Crystal, Case, Theory, Remark, Result
"Ti(N(CH3)2)2Cl2 + AlH3 → Ti(N(CH3)2)2Cl + AlH3Cl (all species adsorbed on γ-TiAl(110), Al termination)", -, harmonic transition-state theory on optB88-vdW//rev-vdW-DF2, the same calculation in rev-vdW-DF2 missed its lab check on barriers; a bond is so stretched that an adsorbate may be little more than its pieces; further bonds break past the saddle, log10 of the backward rate constant in site⁻¹ s⁻¹ at 300 °C and unit coverages 0.0
bond scission in SiH2Cl* yielding SiHCl* + H* on hexagonal MoSi2(10-11) terminated by Si atoms, -, harmonic transition-state theory on optB88-vdW//rev-vdW-DF2, "the same calculation in rev-vdW-DF2 missed its lab check on barriers; no saddle, as the path falls straight to the products", log10 of the backward rate constant in site⁻¹ s⁻¹ at 300 °C and unit coverages 7.3
the reaction Mo(N(CH3)2)* + H* → Mo* + HN(CH3)2* on Mo(111), -, harmonic transition-state theory on optB88-vdW//rev-vdW-DF2, the same calculation in rev-vdW-DF2 missed its lab check on barriers, log10 of the backward rate constant in site⁻¹ s⁻¹ at 300 °C and unit coverages 7.8
the reaction Mo(NH)Cl4* + H* → Mo(NH)Cl3* + HCl* on Mo/N-terminated β-Mo2N(001), -, harmonic transition-state theory on rev-vdW-DF2, "this method missed its lab check on barriers; the program warned about an electronic state; close to its periodic image, so may depend on the cell's size; only an estimate, as no saddle converged", log10 of the backward rate constant in site⁻¹ s⁻¹ at 300 °C and unit coverages -2.7
ligand-loss step on Al/Rh-terminated RhAl(110) (Rh(CH3CH(CH2)CH3)F5* → RhF5* + CH3CH(CH2)CH3*), -, harmonic transition-state theory on optB88-vdW//rev-vdW-DF2, "the same calculation in rev-vdW-DF2 missed its lab check on barriers; only an estimate, as no saddle converged; a reactant or product has no intact minimum", log10 of the backward rate constant in site⁻¹ s⁻¹ at 300 °C and unit coverages -5.4
"loss of one H atom from adsorbed SiH3 to the Si/Ti-terminated Ti5Si3(0001) surface, leaving SiH2* and H*", -, harmonic transition-state theory on RPBE//rev-vdW-DF2, its magnetic state may differ from rev-vdW-DF2's; the program warned about an electronic state, log10 of the backward rate constant in site⁻¹ s⁻¹ at 300 °C and unit coverages 2.3
cleavage of adsorbed SiCl3I into adsorbed SiCl3 and one I adatom on the Si-terminated (021) face of TiSi2 in the C49 structure (lattice constants ordered a < c < b), -, harmonic transition-state theory on RPBE//rev-vdW-DF2, -, log10 of the backward rate constant in site⁻¹ s⁻¹ at 300 °C and unit coverages 1.1; base-10 logarithm of the reactive sticking coefficient at 300 °C -9.9
"loss of one H atom from adsorbed HCHO to the Cu(111) surface, leaving HCO* and H*", -, harmonic transition-state theory on RPBE//rev-vdW-DF2, -, log10 of the backward rate constant in site⁻¹ s⁻¹ at 300 °C and unit coverages 8.6; base-10 logarithm of the reactive sticking coefficient at 300 °C -12.5
the reaction SiHF* → SiF* + H* on Si-terminated TaSi2(10-12), -, harmonic transition-state theory on r2SCAN+rVV10//rev-vdW-DF2, the same calculation in rev-vdW-DF2 missed its lab check on barriers, log10 of the backward rate constant in site⁻¹ s⁻¹ at 300 °C and unit coverages 10.2
the reaction Al(Me-amd)I2* → AlI2* + Me-amd* on Al/Sc-terminated Al3Sc(111), "Me-amd: N,N'-dimethylacetamidinate", harmonic transition-state theory on r2SCAN+rVV10//rev-vdW-DF2, the same calculation in rev-vdW-DF2 missed its lab check on barriers; DFT didn't follow the whole path, log10 of the backward rate constant in site⁻¹ s⁻¹ at 300 °C and unit coverages 6.1; base-10 logarithm of the reactive sticking coefficient at 300 °C 0.0
the reaction TaCl5* + AlCl2* → TaCl4* + AlCl3* on Al-terminated Al3Ta(110), -, harmonic transition-state theory on rev-vdW-DF2, this method missed its lab check on barriers; the program warned about an electronic state, log10 of the backward rate constant in site⁻¹ s⁻¹ at 300 °C and unit coverages -1.0
"loss of one H atom from adsorbed SiH3 to the Ru(0001) surface, leaving SiH2* and H*", -, harmonic transition-state theory on optB88-vdW//rev-vdW-DF2, the same calculation in rev-vdW-DF2 missed its lab check on barriers, log10 of the backward rate constant in site⁻¹ s⁻¹ at 300 °C and unit coverages 12.0
H*-assisted removal of one ligand from Ni(acac)2* as Hacac* to leave Ni(acac)* on Ni(111), "Hacac: acetylacetone (enol), acac: acetylacetonate", harmonic transition-state theory on r2SCAN+rVV10//rev-vdW-DF2, "the same calculation in rev-vdW-DF2 missed its lab check on barriers; close to its periodic image, so may depend on the cell's size; the saddle is only one stage's, and another may be higher; DFT didn't follow the whole path", log10 of the backward rate constant in site⁻¹ s⁻¹ at 300 °C and unit coverages 9.2
the reaction Co(Me-amd)2* → Co(CH3NC(CH3)NCH2)(Me-amd)* + H* on Al/Co-terminated CoAl(110), "Me-amd: N,N'-dimethylacetamidinate", harmonic transition-state theory on r2SCAN+rVV10//rev-vdW-DF2, "the same calculation in rev-vdW-DF2 missed its lab check on barriers; the energy of spin polarization is rev-vdW-DF2's; may be bound too weakly, as this method favours another spin; the slab's lower magnetic state isn't used", log10 of the backward rate constant in site⁻¹ s⁻¹ at 300 °C and unit coverages 3.3
splitting of adsorbed SiI3CH3 into adsorbed SiI2CH3 and one iodine adatom on the silicon-terminated (210) face of TiSi (axis lengths b < c < a), -, harmonic transition-state theory on rev-vdW-DF2, this method missed its lab check on barriers; the saddle is mainly another motion than the bond's breaking, log10 of the backward rate constant in site⁻¹ s⁻¹ at 300 °C and unit coverages 4.2; base-10 logarithm of the reactive sticking coefficient at 300 °C 0.0
the reaction Ti(CH3)(NH3)Cl3* → Ti(CH3)Cl3* + NH3* on N/Ti-terminated TiN(100), -, harmonic transition-state theory on rev-vdW-DF2, "this method missed its lab check on barriers; a lower minimum than the products' lies just after the saddle; only an estimate, as no saddle converged", log10 of the backward rate constant in site⁻¹ s⁻¹ at 300 °C and unit coverages 8.1
reaction AlH(CH3)2* + CuCl* → AlH(CH3)2Cl* + Cu* on the Al-terminated θ-CuAl2(001) surface, -, harmonic transition-state theory on r2SCAN+rVV10//rev-vdW-DF2, "the same calculation in rev-vdW-DF2 missed its lab check on barriers; an adsorbate has partly split; the surface itself rearranges; no saddle, as the path falls straight to the products", log10 of the backward rate constant in site⁻¹ s⁻¹ at 300 °C and unit coverages 9.3
ZnCl2(a) → ZnCl(a) + Cl(a) on the Rh(111) surface with a preadsorbed zinc density of 11.9 atoms/nm², surface cell area 1.01 nm², harmonic transition-state theory on rev-vdW-DF2, "this method missed its lab check on clean surfaces' barriers; the surface itself rearranges; the layer rearranges into a higher form than its reference, and a lower one may exist", log10 of the backward rate constant in site⁻¹ s⁻¹ at 300 °C and unit coverages 11.4
reaction B2* → 2 B* on Ni-terminated δ-Ni2Si(100) (axes b < a < c), -, harmonic transition-state theory on r2SCAN+rVV10//rev-vdW-DF2, the same calculation in rev-vdW-DF2 missed its lab check on barriers; the saddle has no imaginary mode on a rigid slab; the surface itself rearranges; a lower minimum than the products' lies just after the saddle, log10 of the backward rate constant in site⁻¹ s⁻¹ at 300 °C and unit coverages 10.3
the reaction WBr5* + H* → WBr4* + HBr* on Si-terminated tetragonal WSi2(112), -, harmonic transition-state theory on r2SCAN+rVV10//rev-vdW-DF2, the same calculation in rev-vdW-DF2 missed its lab check on barriers; the surface itself rearranges, log10 of the backward rate constant in site⁻¹ s⁻¹ at 300 °C and unit coverages 7.1
surface reaction SiH3N(C(CH3)(NCH3))(CH3)(ads) → Me-amd(ads) + SiH3(ads) on Ir(111), "Me-amd: N,N'-dimethylacetamidinate", harmonic transition-state theory on optB88-vdW//rev-vdW-DF2, "the same calculation in rev-vdW-DF2 missed its lab check on barriers; it probably has a faster way to split; only an estimate, as no saddle converged; a reactant or product has no intact minimum", log10 of the backward rate constant in site⁻¹ s⁻¹ at 300 °C and unit coverages -5.3